{"compound": "Ge1 S1 Se1", "space_group": "No. 24", "method": "DFT (LDA)", "remark": "doubtful: it relaxed to a cell whose proportions differ from the given one's by over 8%", "transverse acoustic velocity vT in polycrystalline form [km/s]": 1.834, "Debye temperature from elastic constants [K]": 211.2}
{"compound": "Mo2RuIr5Al4", "space_group": "I4/mmm", "method": "PET-OMAD-S (machine-learned potential)", "transverse acoustic velocity vT in polycrystalline form [km/s]": 3.178, "Debye temperature from elastic constants [K]": 440.1}
{"compound": "Ga6PAs4Sb", "space_group": "Pmm2", "method": "DFT (PBEsol)", "transverse acoustic velocity vT in polycrystalline form [km/s]": 2.833, "Debye temperature from elastic constants [K]": 328.4}
{"compound": "In2LuAlSe5S", "space_group": "P1", "method": "MACE-MPA-0+D3(BJ) (machine-learned potential)", "transverse acoustic velocity vT in polycrystalline form [km/s]": 1.907, "Debye temperature from elastic constants [K]": 222.6}
{"compound": "Ca1 Hf1 Li2 Se5 Sr1", "space_group": "No. 8", "method": "MACE-MPA-0+D3(BJ) (machine-learned potential)", "transverse acoustic velocity vT in polycrystalline form [km/s]": 2.311, "Debye temperature from elastic constants [K]": 270.5}
{"compound": "intermetallic Sr3CaPt4Ga2", "space_group": "No. 5", "method": "MACE-MPA-0 (machine-learned potential)", "transverse acoustic velocity vT in polycrystalline form [km/s]": 1.904, "Debye temperature from elastic constants [K]": 220.8}
{"compound": "Br1 Cl2 Cs3 I3 K3", "space_group": "No. 8", "method": "PET-OMAD-S (machine-learned potential)", "transverse acoustic velocity vT in polycrystalline form [km/s]": 1.291, "Debye temperature from elastic constants [K]": 123.0}
{"compound": "intermetallic Ti2Ta5W", "space_group": "No. 5", "method": "SevenNet-l3i5 (machine-learned potential)", "transverse acoustic velocity vT in polycrystalline form [km/s]": 1.338, "Debye temperature from elastic constants [K]": 173.8}
{"compound": "PdNi2ZnCd2", "space_group": "I4mm", "method": "SevenNet-0 (machine-learned potential)", "transverse acoustic velocity vT in polycrystalline form [km/s]": 1.528, "Debye temperature from elastic constants [K]": 209.3}
{"compound": "intermetallic WRuCoIr", "space_group": "No. 47", "method": "DFT (PBEsol)", "transverse acoustic velocity vT in polycrystalline form [km/s]": 3.495, "Debye temperature from elastic constants [K]": 488.7}
{"compound": "titanium tin oxide (Ti2Sn2O7)", "space_group": "No. 12", "method": "DFT (PBEsol)", "transverse acoustic velocity vT in polycrystalline form [km/s]": 2.941, "Debye temperature from elastic constants [K]": 402.8}
{"compound": "C2 Hf2 In2 Ti1 V3", "space_group": "No. 69", "method": "DFT (PBEsol)", "transverse acoustic velocity vT in polycrystalline form [km/s]": 3.011, "Debye temperature from elastic constants [K]": 406.6}
{"compound": "Br2 Cl2 F4 K1 Rb3", "space_group": "No. 38", "method": "SevenNet-l3i5 (machine-learned potential)", "transverse acoustic velocity vT in polycrystalline form [km/s]": 1.316, "Debye temperature from elastic constants [K]": 145.5}
{"compound": "Zn2GaNO2", "space_group": "Cmc21", "method": "DFT (PBEsol)", "transverse acoustic velocity vT in polycrystalline form [km/s]": 3.133, "Debye temperature from elastic constants [K]": 461.4}
{"compound": "Ca1 Ga2 S2 Se2", "space_group": "No. 66", "method": "HSE12", "transverse acoustic velocity vT in polycrystalline form [km/s]": 2.342, "Debye temperature from elastic constants [K]": 269.4}
{"compound": "GaAl2BN4", "space_group": "I-4", "method": "SOGGA", "transverse acoustic velocity vT in polycrystalline form [km/s]": 5.801, "Debye temperature from elastic constants [K]": 910.3}
{"compound": "zinc lead sulfide (ZnPb3S4)", "space_group": "No. 12", "method": "DFT (r2SCAN)", "remark": "doubtful: it relaxed to a cell whose proportions differ from the given one's by over 8%", "transverse acoustic velocity vT in polycrystalline form [km/s]": 1.615, "Debye temperature from elastic constants [K]": 180.5}
{"compound": "Pt4 Sc1 Sr2 Y1 Zn2", "space_group": "No. 21", "method": "PET-MAD-S 1.6 (machine-learned potential)", "transverse acoustic velocity vT in polycrystalline form [km/s]": 1.724, "Debye temperature from elastic constants [K]": 205.6}
{"compound": "tantalum molybdenum chromium oxide (TaMo2CrO6)", "space_group": "No. 146", "method": "DFT (PBEsol)", "remark": "doubtful", "transverse acoustic velocity vT in polycrystalline form [km/s]": 3.208, "Debye temperature from elastic constants [K]": 493.2}
{"compound": "Cd6TeS5", "space_group": "P1", "method": "PET-OMat-S (machine-learned potential)", "transverse acoustic velocity vT in polycrystalline form [km/s]": 1.966, "Debye temperature from elastic constants [K]": 225.8}
{"compound": "scandium gallium bismuth sulfide (ScGaBi2S6)", "space_group": "No. 6", "method": "PBE0", "transverse acoustic velocity vT in polycrystalline form [km/s]": 1.909, "Debye temperature from elastic constants [K]": 215.8}
{"compound": "intermetallic FeRh3Al2", "space_group": "No. 123", "method": "hybrid DFT (HSE06)", "transverse acoustic velocity vT in polycrystalline form [km/s]": 3.343, "Debye temperature from elastic constants [K]": 470.0}
{"compound": "Al1 As1 In2 P2", "space_group": "No. 156", "method": "DFT (PBEsol)", "transverse acoustic velocity vT in polycrystalline form [km/s]": 2.777, "Debye temperature from elastic constants [K]": 317.3}
{"compound": "intermetallic SrCo3Ga2", "space_group": "No. 191", "method": "DFT (PBEsol)", "transverse acoustic velocity vT in polycrystalline form [km/s]": 2.898, "Debye temperature from elastic constants [K]": 388.8}
{"compound": "C1 Ge3", "space_group": "No. 160", "method": "DFT (LDA)", "transverse acoustic velocity vT in polycrystalline form [km/s]": 2.943, "Debye temperature from elastic constants [K]": 382.1}
{"compound": "B2 O4 S1 Se1 Y2", "space_group": "No. 8", "method": "DFT (PBEsol)", "transverse acoustic velocity vT in polycrystalline form [km/s]": 2.358, "Debye temperature from elastic constants [K]": 298.1}
{"compound": "Al1 Bi1 Ga1 Sb1", "space_group": "No. 24", "method": "DFT (PBEsol)", "transverse acoustic velocity vT in polycrystalline form [km/s]": 2.095, "Debye temperature from elastic constants [K]": 222.6}
{"compound": "Al1 As1 Ga4 P4", "space_group": "No. 119", "method": "DFT (PBEsol)", "transverse acoustic velocity vT in polycrystalline form [km/s]": 3.489, "Debye temperature from elastic constants [K]": 420.2}
{"compound": "Br5 Cl1 Ga2 Rb2", "space_group": "No. 1", "method": "DFT (PBEsol)", "transverse acoustic velocity vT in polycrystalline form [km/s]": 0.926, "Debye temperature from elastic constants [K]": 94.26}
{"compound": "Cd3STeSe", "space_group": "Cm", "method": "Stillinger-Weber (force field)", "transverse acoustic velocity vT in polycrystalline form [km/s]": 2.258, "Debye temperature from elastic constants [K]": 244.4}
{"compound": "Al4 As3 Ga1 P2", "space_group": "No. 44", "method": "DFT (PBEsol)", "transverse acoustic velocity vT in polycrystalline form [km/s]": 3.478, "Debye temperature from elastic constants [K]": 412.4, "directional harmonic mean hole mass ⟨1/mh*⟩⁻¹ [m0]": 0.263}
{"compound": "intermetallic NbNi2", "space_group": "No. 71", "method": "DFT (PBEsol)", "transverse acoustic velocity vT in polycrystalline form [km/s]": 2.708, "Debye temperature from elastic constants [K]": 389.8}